Simulation summary

PBE+D3(BJ) gives an atomically thin sheet of monoclinic BiSb3Se3Te3 [Cm, No. 8] (1-layer) (remark: doubtful) an electron affinity of 4.7 eV.
DFT (PBEsol) predicts that tetragonal silicon(IV) oxide(1 1 0) [I-4, No. 82] (18.8 Å thick film) has an electron affinity of 4.3 eV. Measurements on SiO2 (amorphous) find an electron affinity of 0.9 eV (300 K, approximate).
DFT (PBEsol) predicts that trigonal K2PtC2(11-20) [P-3m1, No. 164] (7.6 Å thick film) has an electron affinity of 2.4 eV.
PBEsol+D3(BJ) predicts that rhombohedral In3Al2P3As2(11-20) [R3m, No. 160] (8.2 Å thick film) has an electron affinity of 4.2 eV.